{"formula": "monoclinic PdAu6Al2", "sg": "#12", "xc": "r²SCAN", "states at Fermi level with spin-orbit coupling [per eV per atom]": 0.31}
{"formula": "Au4SnSb", "sg": "P1", "xc": "r²SCAN", "states at Fermi level with spin-orbit coupling [per eV per atom]": 0.36}
{"formula": "tetragonal Hf5PtZn4", "sg": "#123", "xc": "r²SCAN", "states at Fermi level with spin-orbit coupling [per eV per atom]": 0.47, "cohesive energy with spin-orbit coupling [eV/atom]": 4.50}
{"formula": "tetragonal SrLa2Bi9", "sg": "#123", "xc": "r2SCAN+rVV10", "states at Fermi level with spin-orbit coupling [per eV per atom]": 0.71}